Simulation summary

Formula; Space group; Case; Theory; Defect formation enthalpy ΔHf [eV]
Y2Mn2O7; Fd-3m; neutral O vacancy, O-rich; r2SCAN meta-GGA; 3.2
Zr7RhInAl; P4mm; neutral In vacancy, In-rich; r2SCAN meta-GGA; 2.0